First-principles data

BeBPS (space group R3m) (temperature: 300) was studied in Boltzmann equation in the hybrid HSE06, where its direction-averaged lattice thermal conductivity κ_lat at 300 K from the HSE06 phonon BTE equals 236.15 W/(m K), its smallest eigenvalue of the HSE06 κ_l tensor at 300 K equals 195.0 W/(m K), its ratio of maximum to minimum directional lattice thermal conductivity at 300 K from the Boltzmann transport equation with HSE06 equals 1.31, its avg. phonon linewidth/frequency (300 K, BTE, HSE06) equals 0.20 % and its fractional contribution of the wave-like channel to κ_ph at T = 300 K (BTE, HSE06 force constants) equals 0.05 %.

orthorhombic HfSnO₄ (space group No. 65) (temperature: 300, grain: 20) was studied in Boltzmann equation in the hybrid HSE06, where its direction-averaged lattice thermal conductivity κ_lat at 300 K from the HSE06 phonon BTE equals 33.68 W/(m K), its smallest eigenvalue of κ_lat (HSE06, phonon BTE, T = 300 K) equals 25.49 W/(m K), its ratio of maximum to minimum directional lattice thermal conductivity at 300 K from the Boltzmann transport equation with HSE06 equals 1.88, its avg. phonon linewidth/frequency (300 K, BTE, HSE06) equals 1.03 %, its fractional contribution of the wave-like channel to κ_ph at T = 300 K (BTE, HSE06 force constants) equals 0.95 % and its orientation-averaged phonon thermal conductivity at 300 K for a crystallite size of 20 nm, calculated with the HSE06 hybrid functional equals 9.7 W/(m K).

Within Boltzmann equation in the hybrid HSE06, trigonal CaAs₂O₆ (space group No. 162) (temperature: 300) is found to have a direction-averaged lattice thermal conductivity κ_lat at 300 K from the HSE06 phonon BTE of 17.98 W/(m K), a smallest eigenvalue of κ_lat (HSE06, phonon BTE, T = 300 K) of 7.50 W/(m K), a ratio of maximum to minimum directional lattice thermal conductivity at 300 K from the Boltzmann transport equation with HSE06 of 3.09, an avg. phonon linewidth/frequency (300 K, BTE, HSE06) of 0.82 % and a fractional contribution of the wave-like channel to κ_ph at T = 300 K (BTE, HSE06 force constants) of 1.80 %.

monoclinic TiV₂O₇ (space group No. 14) (temperature: 300) was studied in Boltzmann equation in the hybrid HSE06, where its direction-averaged lattice thermal conductivity κ_lat at 300 K from the HSE06 phonon BTE equals 1.86 W/(m K), its smallest eigenvalue of κ_lat (HSE06, phonon BTE, T = 300 K) equals 1.44 W/(m K), its ratio of maximum to minimum directional lattice thermal conductivity at 300 K from the Boltzmann transport equation with HSE06 equals 1.73, its avg. phonon linewidth/frequency (300 K, BTE, HSE06) equals 4.34 % and its fractional contribution of the wave-like channel to κ_ph at T = 300 K (BTE, HSE06 force constants) equals 34.54 %.

Within Boltzmann equation in the hybrid HSE06, BaSrScGaO5 (space group C2) (temperature: 300) is found to have a direction-averaged lattice thermal conductivity κ_lat at 300 K from the HSE06 phonon BTE of 2.69 W/(m K), a smallest eigenvalue of κ_lat (HSE06, phonon BTE, T = 300 K) of 2.32 W/(m K), a ratio of maximum to minimum directional lattice thermal conductivity at 300 K from the Boltzmann transport equation with HSE06 of 1.29, an average frequency-normalised phonon broadening at 300 K at the HSE06 level of 3.5 % and a fractional contribution of the wave-like channel to κ_ph at T = 300 K (BTE, HSE06 force constants) of 19.53 %.

Ag2V2Te3 (space group P63/mmc) (temperature: 300) was studied in Boltzmann equation in the hybrid HSE06 (remark: without scattering by spins), where its direction-averaged lattice thermal conductivity κ_lat at 300 K from the HSE06 phonon BTE equals 0.93 W/(m K), its smallest eigenvalue of κ_lat (HSE06, phonon BTE, T = 300 K) equals 0.84 W/(m K) and its ratio of maximum to minimum directional lattice thermal conductivity at 300 K from the Boltzmann transport equation with HSE06 equals 1.32.

hexagonal MgZn₂O₃ (space group No. 186) (temperature: 300) was studied in Boltzmann equation in the hybrid HSE06, where its direction-averaged lattice thermal conductivity κ_lat at 300 K from the HSE06 phonon BTE equals 39.49 W/(m K), its smallest eigenvalue of κ_lat (HSE06, phonon BTE, T = 300 K) equals 28.70 W/(m K), its ratio of maximum to minimum directional lattice thermal conductivity at 300 K from the Boltzmann transport equation with HSE06 equals 1.56, its avg. phonon linewidth/frequency (300 K, BTE, HSE06) equals 0.86 % and its fractional contribution of the wave-like channel to κ_ph at T = 300 K (BTE, HSE06 force constants) equals 0.47 %.

Within Boltzmann equation in the hybrid HSE06, Cu2ZnPtO4 (space group Cmmm) (temperature: 300) (remark: without scattering by spins) is found to have a direction-averaged lattice thermal conductivity κ_lat at 300 K from the HSE06 phonon BTE of 17.23 W/(m K), a smallest eigenvalue of κ_lat (HSE06, phonon BTE, T = 300 K) of 11.93 W/(m K) and a ratio of maximum to minimum directional lattice thermal conductivity at 300 K from the Boltzmann transport equation with HSE06 of 1.88.